First-principles data

## SrCaMgBi2 (Cmc21, orthorhombic)
hybrid DFT (HSE06) results
computed smallest direct gap: 0.87 eV
computed electronic band gap E_g with SOC included: 0.15 eV
computed min. direct gap (incl. SOC): 0.41 eV